Computed values

crystal & symmetry & case & method & remark & result \\
\hline
ZrB$_2$ & P6/mmm & Na$_{\mathrm{i}}$ diffusion & r2SCAN & - & q$_{Bader}$(Na) at the transition state 0.66 e; m_Na at the TS 0 μ_B; V$_{rel}$ (saddle point) 18.0 Å^3; closest Na-Zr contact in the saddle-point configuration 2.05 Å; closest Na-B contact in the saddle-point configuration 2.16 Å \\
IrO$_2$ & P4$_2$/mnm & vacancy-mediated migration of Na, Ir-site substitutional–vacancy pair, vacancy also on the Ir site & r2SCAN & a structure wasn't relaxed in its final electronic state & q$_{Bader}$(Na) at the transition state 0.86 e; m_Na at the TS 0 μ_B; V$_{rel}$ (saddle point) 3.6 Å^3; closest Na-O contact in the saddle-point configuration 2.01 Å \\